Crystal & Space group & Case & Theory & Remark & Result \\
\hline
trigonal Al2GaIn3N6 & P3m1, no. 156 & -1% axial strain in the [0001] direction & PBEsol & doubtful: the gap is so narrow that the bands may be inverted & electron effective mass 0.10 m₀ \\
rhombohedral ordered Cs0.5Li0.5NbS3 & R32, no. 155 & - & LDA & - & V/N 21 Å³ per atom \\